Simulation summary

| Compound | Case | Theory | Remark | Result |
|---|---|---|---|---|
| interstitial oxygen close to the interface of m-ZrO2(001) with amorphous SiO2 | 3.6 Å into the monoclinic ZrO2 from interface 1, bonded to 1 O + 3 Zr at charge +2, bonded to 3 Zr at charge -2 | DFT-HSE06 | one site in one model; its depth differs with its charge | total spin moment in charge state -1 1 Bohr magnetons; shortest bond length of the O atom, to Zr, charge state -1 2.093 Å; IAO partial charge on O (charge state -1) -0.63 e; max. Hirshfeld spin per atom (O, q = -1) 0.52 Bohr magnetons |
| Ga substituting for Si near the SiO2/GaN interfaces on both polar faces | 2.0 Å into the amorphous SiO2 from interface 2, the N face, (000-1), of GaN against SiO2, at a site bonded to 1 N + 3 O | DFT-HSE06 | one site in one model | total spin moment in charge state +1 0.00 Bohr magnetons; shortest bond length of the Ga atom, to O, charge state +1 1.781 Å; IAO partial charge on Ga (charge state +1) 1.13 e |